[GGA-PBEsol] LaRuSn (space group C2/m), (001) surface, 14.9 Å film: density of electronic states g(E) within roughly 0.2 eV on either side of the Fermi level = 0.537 states/eV per atom
[GGA-PBEsol] hexagonal CoFe3Ta2(10-10) surface (space group #194), 12.2 Å film: density of electronic states g(E) within roughly 0.2 eV on either side of the Fermi level = 1.280 states/eV per atom, spin polarisation near the Fermi level = -2.80 %, maximum local spin moment = 1.970 Bohr magnetons
[r²SCAN] monoclinic CrRu5(010) surface (space group #8), 6.7 Å film (remark: doubtful: the cells may be in different spin or electronic states, so their differences needn't come from the stated change): density of electronic states g(E) within roughly 0.2 eV on either side of the Fermi level = 1.132 states/eV per atom
[HSE] Ni6Ge2Si (space group P-62m), (10-10) surface, 16.7 Å film: density of electronic states g(E) within roughly 0.2 eV on either side of the Fermi level = 0.282 states/eV per atom
[HSE] rhombohedral Ni2Ru5(11-20) surface (space group #166), 5.3 Å film: density of electronic states g(E) within roughly 0.2 eV on either side of the Fermi level = 0.767 states/eV per atom
[r2SCAN+D3(BJ)] Cu4As (space group I4/m): density of electronic states g(E) within roughly 0.2 eV on either side of the Fermi level = 0.286 states/eV per atom
[AM05] TiPt5 (space group Cmmm), (100) surface, 7.7 Å film: density of electronic states g(E) within roughly 0.2 eV on either side of the Fermi level = 0.844 states/eV per atom
[r2SCAN+D3(BJ)] tetragonal Rh4SbZn3(100) surface (space group #139), 10.8 Å film: density of electronic states g(E) within roughly 0.2 eV on either side of the Fermi level = 0.435 states/eV per atom